DFT results

[r2SCAN+rVV10] Si(110) covered with hydrogen except at the reacting site, gain peak (mostly the Si-H stretch of SiH bonded to three Si) in the infrared difference spectrum (after less before, reacting groups only, field normal to the surface, 20 cm-1 line width) of the step SiHCl3(g) → SiHCl2* + Cl* (at two bonded surface atoms (bare Si and bare Si)), 1.3 nm² cell (remark: not checked against measurements; this method's intensities are noisy on Si and Ge, and weak ones by twofold or more; the product may have lower forms): ΔIIR gained per cell (equal-height single line) = 14 km/mol